single chromium adatom at an A-type step, with its square microfacet, on Cu(111)
functional: r2SCAN+rVV10
total-energy difference, adatom at the base of the step minus adatom on the terrace: -0.590 eV

single indium adatom at an A-type step, with its square microfacet, on Co(0001)
functional: r2SCAN+rVV10
total-energy difference, adatom at the base of the step minus adatom on the terrace: -0.498 eV

a single Ta adatom at an A step (with a square microfacet) of Re(0001)
functional: RPBE
total-energy difference, adatom at the base of the step minus adatom on the terrace: -1.128 eV

Ru/Au(100), single adatom at a close-packed step
functional: r2SCAN+rVV10
remark: the adatom is metastable, as it's lower once it enters or rearranges the surface
total-energy difference, adatom at the base of the step minus adatom on the terrace: -0.261 eV

single tantalum adatom at an A-type step, with its square microfacet, on Al(111)
functional: RPBE
remark: the adatom is metastable, as it's lower once it enters or rearranges the surface
total-energy difference, adatom at the base of the step minus adatom on the terrace: -1.465 eV

single hafnium adatom at an A-type step, with its square microfacet, on Ni(111)
functional: RPBE
total-energy difference, adatom at the base of the step minus adatom on the terrace: -1.035 eV

a single Mo adatom at a close-packed step of Ag(100)
functional: GGA-PBEsol
remark: the adatom is metastable, as it's lower once it enters or rearranges the surface
total-energy difference, adatom at the base of the step minus adatom on the terrace: -0.516 eV

a single Bi adatom at an A step (with a square microfacet) of Pd(111)
functional: GGA-PBEsol
total-energy difference, adatom at the base of the step minus adatom on the terrace: -0.906 eV

Ir/Mg(0001) (single adatom, B step, triangular microfacet)
functional: r2SCAN+rVV10
remark: the adatom is metastable, as it's lower once it enters or rearranges the surface
total-energy difference, adatom at the base of the step minus adatom on the terrace: -1.523 eV

Mg/W(110), single adatom at a close-packed step
functional: GGA-PBEsol
total-energy difference, adatom at the base of the step minus adatom on the terrace: -0.593 eV

Pd/Rh(111) (single adatom, B step, triangular microfacet)
functional: GGA-PBEsol
total-energy difference, adatom at the base of the step minus adatom on the terrace: -0.828 eV

a single Rh adatom at an A step (with a square microfacet) of Pt(111)
functional: r2SCAN+rVV10
remark: functionals disagree on its spin; the slab's magnetism may be an artefact
total-energy difference, adatom at the base of the step minus adatom on the terrace: -1.191 eV